Computed values

Within ωB97M-V//PBE0-D3(BJ), the gas-phase reaction MnF → Mn + F is found to have a bond dissociation enthalpy at 298 K of 429.9 kJ/mol, a Gibbs energy of reaction at 298 K and 1 bar of 403 kJ/mol, a Gibbs energy of reaction at 500 K and 1 bar of 384 kJ/mol and a Gibbs energy of reaction at 700 K and 1 bar of 365 kJ/mol.

the gas-phase dissociative electron attachment e⁻ + SeMe → Se⁻ + CH3 was studied in PBE0-D3(BJ)//ωB97X-D3(BJ) (remark: not checked against measurements), where its thermochemical threshold energy at 0 K equals 0.74 eV.

Within a collision-limit estimate on r2SCAN-D4//PBE0-D3(BJ), the gas-phase reaction Sn(OEt)2 → Sn(OEt) + OEt (remark: not checked against measurements) is found to have a log10 of an upper bound on the high-pressure rate constant in s⁻¹ (200 °C) of -16.2, a log10 of an upper bound on the high-pressure rate constant in s⁻¹ (300 °C) of -9.9 and a log10 of an upper bound on the high-pressure rate constant in s⁻¹ (400 °C) of -5.4.

Within LDA, polar o-HfO2 co-doped with cation-site Al (12.5%) and anion-site F (6.25%) (zero pressure, one Hf28Al4O60F4 SQS) (remark: not checked against measurements; a more distorted form of the stress-free polar phase is lower; uncertain, as one strain is very soft) is found to have a Hill bulk modulus of 201 GPa and a Hill shear modulus of 100 GPa.

Within r²SCAN, Zn-site-doped InGaZnO4 (R3m, Sn/(Sn + Zn) = 6.25 at.%, N_Sn = 7.7×10²⁰ cm⁻³) (layered Ga/Zn ordering, periodically repeated neutral impurities, r2SCAN lattice of the pure host crystal, spin-orbit coupling not included) (remark: not checked against measurements; its carriers just fill a band of the ordered array, and might be free in a random alloy) is found to have a shift of the valence band edge on doping (aligned at the host's cores) of -0.069 eV, a spectral weight kept by the valence band edge of 87 %, a share of the valence band edge on Sn of 0.1 %, a shift of the conduction band edge on doping (aligned at the host's cores) of -0.171 eV, a spectral weight kept by the conduction band edge of 95 % and a share of the conduction band edge on Sn of 3.6 %.

The reaction H* + H* → H2(g) (recombinative desorption) at the two atoms of the upper terrace's last dimer (Si-H and Si-H) on H/Si(001)-(2×1) with rebonded SB-type steps (4.73 nm² supercell) was studied in transition-state theory on r2SCAN+rVV10 (remark: this method missed its lab check on barriers; a bare dimer is flat rather than buckled in some state), where its log10 of the rate constant of crossing the barrier in s⁻¹ (400 °C) equals -5.6, its log10 of the rate constant of crossing the barrier in s⁻¹ (600 °C) equals -1.2, its log10 of the rate constant of crossing the barrier in s⁻¹ (800 °C) equals 1.6 and its log10 of the rate constant of crossing the barrier in s⁻¹ (1000 °C) equals 3.5.

a 5-layer stack of MoS2 in AbA BcB CaC AbA BaB stacking (stacking sequence read from the bottom up, capital letters denote anions) was studied in rev-vdW-DF2 (remark: not checked against measurements), where its spacing between the facing atomic planes of layers 1 and 2 (from the bottom) equals 3.018 Å, its spacing between the facing atomic planes of layers 2 and 3 (from the bottom) equals 3.016 Å, its spacing between the facing atomic planes of layers 3 and 4 (from the bottom) equals 3.016 Å and its spacing between the facing atomic planes of layers 4 and 5 (from the bottom) equals 3.041 Å.

Within r²SCAN, an H atom (of a hydroxyl; nearest O at 0.998 and 1.73 Å; its O has Zn at 2.00 Å (which has 4 O), Zn at 2.01 Å (4 O), Zn at 2.06 Å (4 O)) at interstitial H (charge -1; as a hydroxyl; nearest metals Zn at 2.4 Å, Zn at 2.4 Å, Zn at 2.5 Å, Zn at 2.5 Å and Ga at 2.6 Å) in low-density a-InGaZnO4 model with ρ = 4.75 g·cm⁻³ (remark: such values missed their lab check, which had only other elements; a learned potential made the glass; it may ionize in a larger cell; metals trap two of the electrons, and in HSE06 such forms are almost never as stable as charge +1) is found to have a quadrupole coupling C_Q of ²H of 0.196 MHz and a field-gradient asymmetry η of 0.04.

Within scalar-relativistic CCSD(T), an isolated pair of neutral Fe and Br atoms (lowest electronic state found, head-on collision, by centre-of-mass energy) (remark: not checked against measurements; less sure, as one determinant describes the pair poorly) is found to have a distance of closest approach (at 1 eV) of 1.726 Å and a distance of closest approach (at 3 eV) of 1.642 Å.

Within ωB97X-D3(BJ), gaseous Ir(cod)⁺ (singlet, cation of: (1,5-cyclooctadiene)iridium) is found to have a zero-point energy of 5.039 eV.

Within PBEsol, Er-doped wurtzite GaN with Er on 50% of cation sites (cell and ions relaxed to zero stress, one Ga24Er24N48 SQS cell, single ferroelectric domain) (remark: not checked against measurements) is found to have an elastic constant C11 of 182 GPa, an elastic constant C12 of 116 GPa, an elastic constant C13 of 114 GPa, an elastic constant C33 of 157 GPa and an elastic constant C44 of 63 GPa.

Within harmonic transition-state theory on rev-vdW-DF2, the reaction AlH3(N(CH3)3)* → AlH2(N(CH3)3)* + H* on Al/Ni-terminated NiAl(110) precovered with 2.4 acac per nm² (1.64 nm² cell, acac: acetylacetonate) (remark: this method missed its lab check on clean surfaces' barriers; may be too fast, as any rise to the separated fragments isn't counted) is found to have a log10 of the forward rate constant in s⁻¹ (200 °C) of 11.2, a log10 of the forward rate constant in s⁻¹ (300 °C) of 11.6, a log10 of the forward rate constant in s⁻¹ (400 °C) of 11.8 and a log10 of the reaction probability per collision from the gas (300 °C, if the layer doesn't block it) of 0.0.